## surface formed when 3.4 Br atoms per nm² are added to clean Si(100) with p(2×2) dimer buckling, recoil ejection of SiBr from the surface, outward momentum normal to the surface imparted to the entire SiBr moiety, attached via 3 Si–Si bonds with its Si lying 2.08 Å beneath the topmost atom, 1.18 nm² simulation cell, 0 K
r2SCAN+rVV10 on r2SCAN geometries results
remark: the same calculation in r2SCAN missed its lab check on differences between elements' cohesive energies
frozen-atom removal energy (to take neutral SiBr far away with every atom frozen): 6.38 eV

## initially bare amorphous HfO2, then with 10.0 HCl per nm² added, recoil ejection of HCl from the surface, centre-of-mass kick of HCl away from the surface along its normal, not covalently bonded, Cl lying 1.31 Å below the highest atom, 1.19 nm² cell, 0 K
PBEsol on r2SCAN geometries results
remark: not checked against measurements; a learned potential made the glass
frozen-atom removal energy (to take neutral HCl far away with every atom frozen): 0.38 eV

## initially bare α-Al2O3(0001), then modified (O replaced by 2 F: 0.7 per nm²), recoil ejection of F from the surface, kick along the outward normal to the F atom, which has 3 F-Al bonds to the surface and lies 2.33 Å below the highest atom, 1.37 nm² cell at 0 K
PBEsol on r2SCAN geometries results
remark: not checked against measurements
frozen-atom removal energy (to take neutral F far away with every atom frozen): 7.95 eV

## surface formed when 6.3 Br atoms per nm² are added to clean Ge(100) with p(2×2) dimer buckling, recoil ejection of Br from the surface, outermost Br coordinated to 1 Ge of the surface, kicked straight out along the normal, lateral cell area 1.28 nm², 0 K
r2SCAN results
remark: this method missed its lab check on differences between elements' cohesive energies
frozen-atom removal energy (to take neutral Br far away with every atom frozen): 3.14 eV